Computed values

Compound & Symmetry & System & Functional & Remark & Result \\
\hline
Cs$_{2}$TeCl$_{4}$I$_{2}$ & I4/mmm & (101) face, 18.8 Å thin film & HISS+SOC & - & calculated VBM–CBM gap 2.7 eV \\
BaSiGe & P2$_{1}$3 & - & sX-LDA & doubtful: it includes the strain energy of another functional's geometry & ΔE$_{mix}$ vs. P4332 BaSi$_{2}$ and P4332 BaGe$_{2}$ 12.08 meV per atom \\
AlSn$_{4}$ & - & thin (001)-oriented layer, ca. 13 Å thick, outermost tin exchanged for indium & GGA-PBEsol & - & work function 3.9 eV \\
ZrGa$_{2}$Al & I$\bar{4}$m2 & neutral missing Zr atom, supercell size: 36 atoms & HSE & - & average DOS within approximately ±0.4 eV of the Fermi level 0.267 states/eV per atom \\
NbW$_{2}$Mo & Immm & (010) face, 9.0 Å thin film & HSE & doubtful: it includes the strain energy of another functional's geometry & surface energy σ 3.4 J m⁻² \\
Ru2Rh2NiAl5 & P4mm & - & GAM & - & average DOS within approximately ±0.2 eV of the Fermi level 0.359 states/eV per atom \\
HfTiNbPd & P4mm & (110) face, 4.6 Å thin film & r2SCAN+D3(BJ)-ATM & - & calculated VBM–CBM gap 0.0 eV \\
MgSc$_{2}$Zn & P4/mmm & neutral O interstitial defect, pure-element reservoirs, 32-atom supercell & GAM & doubtful: it includes the strain energy of another functional's geometry & E$_{f}$ -3.8 eV \\
MoRu$_{3}$Ge$_{4}$ & R3 & - & r²SCAN & - & average DOS within approximately ±0.4 eV of the Fermi level 0.602 states/eV per atom; ΔE$_{mix}$ vs. P213 RuGe and P213 MoGe 29.00 meV per atom \\
Fe$_{2}$PtNi & R$\bar{3}$m & (10$\bar{1}$0) face, 6.8 Å thin film & HSE & - & calculated VBM–CBM gap 0.0 eV \\
BaAuZn2Si & I4mm & (100) surface, 6.6 Å film & HSE & doubtful: it includes the strain energy of another functional's geometry & surface energy σ 0.8 J m⁻² \\
Ag$_{3}$Cu & R$\bar{3}$m & (11$\bar{2}$0) face, 5.6 Å thin film & GGA-PBEsol & - & work function 4.3 eV \\